HSE06-D3(BJ)//r²SCAN+rVV10 run on a-Si3N4 surface model with 4.3 NH2 sites and 4.3 NH sites per nm², etch step (*N)SiF3 + HF(g) + HF(g) → *NH + HF(g) + SiF4(g) (HF breaking the last Si-N back bond, with a second HF as the proton's relay; once the site has reacted with 2 HF), initial d(Si-F) = 1.57, 1.58, 1.59 Å and d(Si-N) = 1.68 Å at the reacting Si, 1.68 Å bond broken, cell area 1.16 nm² (remark: r2SCAN+rVV10 missed its lab check on barriers; a barrierless path may exist; a higher saddle may lie on the way; its edge-sharing tetrahedra may be unusually reactive; one patch of a glass that a learned potential made; one site of one small amorphous model; the by-product is still bonded; the reference surface relaxed to a lower form; the saddle covers only a later part of the step; the saddle covers only part of the step; the surface is metastable, as it has a lower form) finished: reverse barrier (from the adsorbed products) = 0.60 eV
HSE06-D3(BJ)//r²SCAN+rVV10 with a ωB97M-V cluster correction run on clean α-quartz SiO2(0001) terminated with Si–O–Si bridges, reaction SiH(NMe2)3 → SiH(NMe2)2* + NMe2* (dissociative adsorption), in-plane supercell area of 1.44 nm² (remark: r2SCAN+rVV10 missed its lab check on barriers; another bond may react more easily; may be largely strain) finished: reverse barrier = 0.12 eV
HSE06 run on V_O near the SiO2/polar-face 4H-SiC interface (model 3), 1.9 Å into the amorphous SiO2 from interface 1, the Si face, (0001), of 4H-SiC against SiO2, total charge 0, reaction: Si-Si + H2 → Si-H + H-Si (remark: one path at one site in one model; not checked against measurements) finished: reverse barrier = 2.64 eV
r2SCAN run on Si dangling bond with three Si back-bonds in the near-interface region of Si(001) covered by HfO2, 0.7 Å into the Si from interface 2, the lower (001) face of Si against HfO2, total charge 0, reaction: Si-Cl + H2O → Si-OH + HCl (remark: one path at one site in one model; an end point may not be fully relaxed; more than one step, with one saddle converged; the path dips below its end; not checked against measurements) finished: reverse barrier = 1.30 eV
r²SCAN+rVV10 run on fluorinated monoclinic HfO2(-111), with 18.3 F per nm², ligand transfer F* + B(OCH3)3 → OCH3* + BF(OCH3)2, which hands OCH3 to a top Hf atom (originally bonded to 5 F and 3 O), 1.31 nm² cell (remark: this method missed its lab check on barriers; a higher saddle may lie on the way; other bonds change too; the barrier may be largely the molecule's release from another site; the starting site has a lower form; the surface is metastable, as it has a lower form) finished: reverse barrier (from the adsorbed products) = 0.52 eV
RPBE run on dangling bond on a Si atom back-bonded to two Si atoms and one O atom near the HfO2/SiO2/Si(001) interface (model 2), 0.5 Å into the Si from interface 1, the upper (001) face of Si against SiO2, total charge 0, reaction: Si• + NH3 → Si-NH2 + H (remark: one path at one site in one model; the bonds that change differ from those named; the released atom ends up bonded, not free; not checked against measurements) finished: reverse barrier = 1.18 eV
RPBE//r²SCAN+rVV10 run on clean GaAs(111)B-2×2, reaction H2S(g) → SH* + H* (dissociative adsorption) at two atoms of one trimer (bare As and bare As), 1.66 nm² cell (remark: r2SCAN+rVV10 missed its lab check on barriers; other bonds change too) finished: reverse barrier = 0.18 eV
rev-vdW-DF2//r²SCAN+rVV10 run on adsorbate-free Cu2O(111), etch step *Cu + *OH + HBr(g) → *Cu-Br + H2O(g) (HBr turning OH into H2O; once the site has reacted with 1 HBr), simulation cell of 1.24 nm² (remark: not checked against measurements; a barrierless path may exist; a higher saddle may lie on the way; the saddle covers only a later part of the step; the saddle covers only part of the step; the surface is metastable, as it has a lower form) finished: reverse barrier (from the adsorbed products) = 1.41 eV
r2SCAN run on O vacancy near the SiO2/strained-Si0.75Ge0.25(001) interface, strain set by Si, 5.7 Å into the amorphous SiO2 from interface 1, total charge +1, reaction: Si-H-Si → Si-Si + H on a nearby anion (remark: one path at one site in one model; the products have a lower arrangement; not checked against measurements) finished: reverse barrier = 1.42 eV, reaction energy (final less initial state) = 1.04 eV
RPBE//r²SCAN+rVV10 run on AlN(10-10) with each topmost Al capped by one NH2 and each topmost N by one H, etch step *Al + *NH + HF(g) + NH3(g) → *Al-F + *NH-H + NH3(g) (HF splitting its H-F bond over Al and NH, with NH3 as the proton's relay), simulation cell of 0.93 nm² (remark: not checked against measurements; a barrierless path may exist; a higher saddle may lie on the way; other bonds change too; the saddle covers only a later part of the step; the saddle covers only part of the step) finished: reverse barrier (from an intermediate) = 0.72 eV
HSE06-D3(BJ)//r²SCAN+rVV10 with a ωB97M-V cluster correction run on H-terminated Si0.5Ge0.5(100)-(2×1) with one H per dimer atom, etch step (*Ge)SiH3 + *Ge-H → *Ge + *Ge + SiH4(g) (SiH4 leaving, with a neighbour's H; once the site has reacted with 2 H2), initial d(Si-H) = 1.48, 1.48, 1.49 Å and d(Si-Ge) = 2.39 Å at the reacting Si, 2.39 Å bond broken, cell area 1.22 nm² (remark: r2SCAN+rVV10 missed its lab check on barriers; may include the relief of strain in an etched pit; one random arrangement of the alloy) finished: reverse barrier (from the adsorbed products) = 0.51 eV
rev-vdW-DF2//r²SCAN+rVV10 run on (111)B-oriented InAs with a clean 2×2 surface, reaction Al(CH3)3(g) → Al(CH3)2* + CH3* (dissociative adsorption) at two atoms of one trimer (bare As and bare As), A = 1.92 nm² per surface cell (remark: r2SCAN+rVV10 missed its lab check on barriers; other bonds change too) finished: reverse barrier = 0.05 eV
HSE06 run on silicon dangling bond backed by one germanium, one oxygen and one silicon atom near the interface of HfO2/SiO2 on Si0.5Ge0.5(001) strained to the silicon lattice, 0.4 Å into the Si0.5Ge0.5 from interface 4, the lower (001) face of Si0.5Ge0.5 against SiO2, total charge 0, reaction: Si-H + H′2 → Si-H′ + HH′ (remark: one path at one site in one model; the products have a lower arrangement; this method missed its lab check) finished: reverse barrier = 1.70 eV, reaction energy (final less initial state) = 0.62 eV
r2SCAN run on near-interface trivalent germanium (two Ge back bonds, one O back bond), GeO2 on Ge(001), 0.9 Å into the Ge from interface 1, total charge 0, reaction: Ge-H + NH3 → Ge-NH2 + H2 (remark: one path at one site in one model; the bonds that change differ from those named; an end point may not be fully relaxed; may include a change elsewhere in the stack; more than one step, with one saddle converged; not checked against measurements) finished: reverse barrier = 1.94 eV
r²SCAN+rVV10 run on otherwise uncovered (10-10) GaN at a lateral lattice strain of −1.5%, reaction NH3(g) + CH3* → NH2* + CH4(g) (exchange with a surface group; the molecule's H atom bonds to the surface group's C atom, and the rest of the molecule stays on the surface) at a surface Ga atom, with an H-terminated N neighbour, 1.28 nm² supercell (remark: not checked against measurements; a higher saddle may lie on the way; the barrier may be largely the molecule's release from another site; the saddle covers only a later part of the step; the saddle covers only part of the step) finished: reverse barrier (from the adsorbed products) = 0.54 eV
rev-vdW-DF2//r²SCAN+rVV10 run on silicon (100) surface in the 2×1 reconstruction with one chlorine atom at each end of every dimer, etch step (*Si)2(*SiCl)SnCl + Cl2(g) → (*Si)2SnCl2 + *SiCl2 (Cl2 breaking the Sn-Si dimer bond; Sn in place of the reacting Si atom), simulation cell of 1.18 nm² (remark: r2SCAN+rVV10 missed its lab check on barriers; a lower path may exist; a spin crossing wasn't calculated; a state is metallic, and so sensitive to the k-mesh; its electronic state is in doubt; other bonds change too; the product isn't quite the equation's) finished: reverse barrier = 2.51 eV
r²SCAN+rVV10 run on bare Mo(110), reaction Mo(CO)6 → Mo(CO)5* + CO* (dissociative adsorption), 1.12 nm² cell (remark: this method missed its lab check on barriers; a higher saddle may lie on the way; the saddle covers only a later part of the step; the saddle covers only part of the step) finished: reverse barrier = 0.45 eV
r2SCAN run on a Si dangling bond (backed by two Si and one O) near the interface of SiO2 on Si(001), 1.2 Å into the Si from interface 1, total charge 0, reaction: Si-H → bare Si + H on a nearby anion (remark: one path at one site in one model; the products have a lower arrangement; the same calculation in HSE06 missed its lab check) finished: reverse barrier = 0.30 eV, reaction energy (final less initial state) = 2.69 eV
RPBE//r²SCAN+rVV10 run on clean Ge(001)-2×1, reaction SiH4(g) → SiH3* + H* (dissociative adsorption; SiH3 goes to the Ge atom and H to the B atom) at the two atoms of one dimer (bare Ge and bare B), 2.56 nm² cell (remark: r2SCAN+rVV10 missed its lab check on barriers; a higher saddle may lie on the way; the saddle covers only a later part of the step; the saddle covers only part of the step) finished: reverse barrier = 1.14 eV
r²SCAN+rVV10 run on bare Rh(111) surface, reaction Cu(acac)2 → Cu(acac)* + acac* (dissociative adsorption), A = 0.99 nm² per surface cell (remark: this method missed its lab check on barriers; a higher saddle may lie on the way; crowded by its periodic images; r2SCAN+rVV10's magnetism here may be an artefact; the saddle covers only a later part of the step; the saddle covers only part of the step) finished: reverse barrier = 0.61 eV
rev-vdW-DF2//r²SCAN+rVV10 run on W(110) with 0.9 Cl per nm² on its terrace, etch step *WCl2 + *Cl → WCl3(g) (the W is an adatom, and takes Cl from the terrace), 1.13 nm² cell (remark: not checked against measurements; a higher saddle may lie on the way; its electronic state is in doubt) finished: reverse barrier (from the adsorbed products) = 0.42 eV
r²SCAN+rVV10 run on otherwise H-covered 2×1 surface of 3C-SiC(001), reaction SiH3* + H* → SiH2* + H2(g) (elimination from an adsorbed fragment; the group's H leaves with the other site's H) at the two atoms of one dimer (Si-SiH3 and Si-H), A = 1.52 nm² per surface cell (remark: not checked against measurements; the path's product lies well above the lowest) finished: reverse barrier (from the adsorbed products) = 0.16 eV
HISS run on a Ge dangling bond (backed by two Si and one Ge) near the interface of SiO2 on relaxed Si0.5Ge0.5(001), 0.5 Å into the Si0.5Ge0.5 from interface 2, total charge +1, reaction: Ge-H → bare Ge + H in a nearby bond (remark: one path at one site in one model; the products have a lower arrangement; the same calculation in HSE06 missed its lab check) finished: reverse barrier = 0.67 eV
HSE06-D3(BJ)//r²SCAN+rVV10 run on fluorinated anatase-phase TiO2(001) with 4.7 nm⁻² of terminal F, etch step *TiF + HCl(g) → *TiF-Cl + H (on 1 O) (HCl splitting its H-Cl bond), surface area of 1.28 nm² per cell (remark: not checked against measurements; a higher saddle may lie on the way; the saddle covers only a later part of the step; the saddle covers only part of the step) finished: reverse barrier = 0.71 eV
RPBE//r²SCAN+rVV10 run on monolayer MoS2, with one top S in 16 missing, reaction ZnEt2 → ZnEt* + Et* (dissociative adsorption), A = 1.40 nm² per surface cell (remark: r2SCAN+rVV10 missed its lab check on barriers; a structure isn't fully relaxed) finished: reverse barrier = -0.03 eV
RPBE//r²SCAN+rVV10 run on fivefold site of GaF3(01-12), ligand transfer F* + BCl3 → Cl* + BFCl2, which hands Cl to a top Ga atom (originally bonded to 5 F; already with 2 Cl in place of as many F), surface area of 2.01 nm² per cell (remark: r2SCAN+rVV10 missed its lab check on barriers; a higher saddle may lie on the way; other bonds change too; the saddle covers only part of the step) finished: reverse barrier (from the adsorbed products) = 0.96 eV
r²SCAN+rVV10 run on bare monoclinic ZrO2(-111), reaction Ti(OiPr)4 → Ti(OiPr)3* + OiPr* (dissociative adsorption), 1.33 nm² cell (remark: this method missed its lab check on barriers; a higher saddle may lie on the way; the saddle covers only a later part of the step; the saddle covers only part of the step) finished: reverse barrier = 0.40 eV
RPBE run on DB_In (back bonds to 2 P + 1 O) near the Al2O3/InP interface on the In-terminated (001) face of InP, 0.4 Å into the InP from interface 2, the lower cation-terminated (001) face of InP against Al2O3, total charge 0, reaction: In• + NH3 → In-NH2 + H (remark: one path at one site in one model; the released atom ends up bonded, not free; not checked against measurements) finished: reverse barrier = 0.75 eV
HISS run on regular Al-O bond near the interface of SiO2 on the polar faces of Al0.25Ga0.75N, 0.1 Å into the amorphous SiO2 from interface 1, the metal face, (0001), of Al0.25Ga0.75N against SiO2, total charge 0, reaction: Al-O + H2 → Al-H + H-O (remark: one path at one site in one model; not checked against measurements) finished: reverse barrier = 0.16 eV
HISS run on an N vacancy near the interface of Si3N4 on the polar faces of Al0.25Ga0.75N, 0.8 Å into the Al0.25Ga0.75N from interface 2, the N face, (000-1), of Al0.25Ga0.75N against Si3N4, total charge +1, reaction: the N vacancy + H2 → 2 H on its cations (remark: one path at one site in one model; the H2 is bound to the site; a doubtful saddle; no saddle lies above both ends; more than one step, with one saddle converged; the path dips below its end; not checked against measurements) finished: reverse barrier = 1.48 eV
RPBE run on O vacancy near the interface of SiO2 on Si0.25Ge0.75(001) at its own lattice constant, 0.1 Å into the Si0.25Ge0.75 from interface 1, total charge 0, reaction: Si-Si + H2 → Si-H + H-Si (remark: one path at one site in one model; may include a change elsewhere in the stack; not checked against measurements) finished: reverse barrier = 1.80 eV